DFT results

uncovered (0001) face of ruthenium, band of the skeletal bend at C bonded to O and W (mixed with the skeletal bend at W bonded to four C and four Ru; the higher in wavenumber of 2 such; 2 modes per cell) at the reacting site after the step W(CO)5* → W(CO)4* + CO* (earlier: W(CO)6 dissociates at its bond to CO), cell area 1.0 nm² by rev-vdW-DF2 (remark: such values missed their lab check in r2SCAN+rVV10; the product may have lower forms) → intensity-weighted mean harmonic frequency 483 cm-1